Simulation summary

We ran r2SCAN on Pt3Pd4Mo2 (P-1) and found that its plasma frequency is 3.37 eV, its r.m.s. Fermi speed is 3.08 ×10⁵ m/s, its ρ·λ is 14.7 ×10⁻¹⁶ Ω m², its smallest intraband plasma frequency is 2.93 eV, its maximum Drude plasma frequency is 3.67 eV and its resistivity × MFP along the best axis is 12.7 ×10⁻¹⁶ Ω m².